Calculated properties

- RbAgSnBi$_{2}$ (space group I$\bar{4}$m2, No. 119): DFT (r2SCAN) magnetic moment 0.0 μB/atom
- BaSrZrO$_{4}$ (space group Cm, No. 8): DFT (r2SCAN) magnetic moment 0.0 μB/atom
- BeSi$_{2}$Sb$_{2}$ (space group I4$_{1}$/amd, No. 141): r²SCAN+rVV10 magnetic moment 0.0 μB/atom
- SbSe (space group P$\bar{3}$m1, No. 164): r²SCAN+D4 magnetic moment 0.0 μB/atom
- PtTiSF$_{6}$ (space group P2$_{1}$, No. 4): r²SCAN+U+rVV10 magnetic moment 0.0 μB/atom
- Mn$_{3}$GaH (space group P4mm, No. 99): DFT (r2SCAN) magnetic moment 0.0 μB/atom
- YInTiO$_{5}$ (space group Pnma, No. 62): DFT (r2SCAN) magnetic moment 0.0 μB/atom
- NaCuMnGeO$_{4}$ (space group P2/c, No. 13): r²SCAN+U magnetic moment 0.0 μB/atom
- ZnNi$_{3}$S$_{4}$ (space group R3m, No. 160): r²SCAN+rVV10 (remark: the magnetic order is undecided) magnetic moment 0.0 μB/atom
- YMo4N5 (space group Pmma): r²SCAN+rVV10 magnetic moment 0.0 μB/atom
- KFe3 (space group R-3m): DFT (r2SCAN) magnetic moment 0.0 μB/atom
- LaRuSiO$_{5}$ (space group P$\bar{1}$, No. 2): DFT (r2SCAN) magnetic moment 0.0 μB/atom
- Bi$_{2}$B$_{6}$O$_{9}$ (space group C2, No. 5): r²SCAN+rVV10 magnetic moment 0.0 μB/atom
- ZnSnSiO$_{5}$ (space group P$\bar{1}$, No. 2): r²SCAN+rVV10 magnetic moment 0.0 μB/atom
- La$_{4}$AsO$_{2}$ (space group P3, No. 143): r²SCAN+rVV10 magnetic moment 0.0 μB/atom
- MgBe2AlP3 (space group P63mc): DFT (r2SCAN) magnetic moment 0.0 μB/atom
- PbI$_{2}$ (space group Fm$\bar{3}$m, No. 225): DFT (r2SCAN) magnetic moment 0.0 μB/atom
- SrCaPd$_{2}$O$_{5}$ (space group P$\bar{1}$, No. 2): DFT (r2SCAN) magnetic moment 0.0 μB/atom
- Mn$_{2}$Au$_{3}$Si (space group Cmcm, No. 63): DFT (r2SCAN) magnetic moment 1.4 μB/atom
- CoWBO$_{6}$ (space group P4/nnc, No. 126): r²SCAN+U magnetic moment 0.0 μB/atom
- Fe$_{2}$O$_{3}$ (space group P$\bar{6}$m2, No. 187): r²SCAN+U magnetic moment 0.0 μB/atom [experimental value: Fe2O3 (γ): saturation moment per atom 0.46 μB]
- SrTiF$_{6}$ (space group P2/c, No. 13): DFT (r2SCAN) magnetic moment 0.0 μB/atom
- ordered CaGe$_{0.5}$Si$_{0.5}$O$_{3}$ (space group P2$_{1}$/c, No. 14): DFT (r2SCAN) magnetic moment 0.0 μB/atom
- Sc$_{2}$Ge$_{5}$ (space group Cmmm, No. 65): DFT (r2SCAN) magnetic moment 0.0 μB/atom
- PbSnI3 (space group P-3m1): r²SCAN+rVV10 magnetic moment 0.0 μB/atom
- CuNi2O3 (space group C2/m): r²SCAN+U magnetic moment 0.0 μB/atom
- YCoGaTe$_{5}$ (space group P4/nmm, No. 129): r²SCAN+rVV10 (remark: the magnetic order is undecided) magnetic moment 0.0 μB/atom
- Sc$_{2}$NiCu (space group Pm$\bar{3}$m, No. 221): DFT (r2SCAN) magnetic moment 0.0 μB/atom
- Sn$_{3}$Si$_{3}$Bi (space group P3m1, No. 156): DFT (r2SCAN) magnetic moment 0.0 μB/atom
- ScNi$_{4}$Si$_{3}$ (space group P4/mmm, No. 123): DFT (r2SCAN) magnetic moment 0.0 μB/atom
- PtAu2MoO6 (space group C2): DFT (r2SCAN) magnetic moment 0.0 μB/atom
- LuNbO3 (space group Pnma): DFT (r2SCAN) magnetic moment 0.0 μB/atom